Calculated properties

Zn2AgLa in Fm-3m, no. 225, neutral Zn vacancy (VZn), 32-atom cell by r²SCAN -> N(E) within ~0.4 eV of E_F 0.509 states/eV per atom
AlZnCu4(010) surface in C2/m, no. 12, 5.2 Å film by EV93 -> N(E) within ~0.2 eV of E_F 0.318 states/eV per atom